Simulation summary

Within r2SCAN, interstitial O near the interface of SiO2 on Si3N4 (5.8 Å into the amorphous SiO2 from interface 1, bonded to 1 O + 1 Si at charge 0, bonded to 2 Si at charge -2) (remark: one site in one model; shallow levels aren't counted; the defect moves or rebonds away from this site; its depth differs with its charge) is found to have an only stable charge state within the gap of amorphous Si3N4 of -2 e.